First-principles data

β-SnCsBr3 by r2SCAN+rVV10 → Cs 5p orbital occupancy per atom 6.0, VBM-referenced center of mass of the occupied Cs 5p partial DOS -9.27 eV, Sn 5s orbital occupancy per atom 1.9, VBM-referenced center of mass of the occupied Sn 5s partial DOS -6.46 eV, Sn 5p orbital occupancy per atom 1.5, Br 4p orbital occupancy per atom 5.5
ScMn2Ni9 (space group P4/mmm) by DFT (r2SCAN) → average volume of scandium atoms by Bader partitioning 9.2 Å³, average volume of manganese atoms by Bader partitioning 10.1 Å³, average volume of nickel atoms by Bader partitioning 12.2 Å³
PaCuBaS4 (space group #11) by DFT (r2SCAN) → m_e* (3° from [100]) 8.7 mₑ, m_e*[010] 21 mₑ, electron m* at 3° relative to the a–b plane normal 30 mₑ
YbSeO3F (space group #2) by DFT (r2SCAN) → first-neighbor distance r(Se–O) 1.67 Å, first-neighbor distance r(Yb–F) 2.15 Å
Ga2PtPd2 (space group #36) by DFT (r2SCAN) → heat of formation -0.61 eV/atom
FeScGe (space group #129) by DFT (r2SCAN) → Ge 4p orbital occupancy per atom 3.5, mean energy of the filled germanium 4p states measured from the Fermi level -2.93 eV
SnScCuSe2S (space group #63) by DFT (r2SCAN) → conduction-band density-of-states effective mass 2.1 mₑ, effective density of states for electrons at T = 300 K 7.7e+19 per cm³, energy difference between the first and second conduction bands 0.10 eV, effective mass of a hole (m*_h) 0.66 mₑ, density of states effective mass of holes 0.62 mₑ, N_v at 300 K 1.2e+19 per cm³
NaPt3O4 (space group Pm-3n) by DFT (r2SCAN) → Pt 5d PDOS at E_F (states/eV/Pt atom) 0.27, O 2p PDOS at E_F (states/eV/O atom) 0.030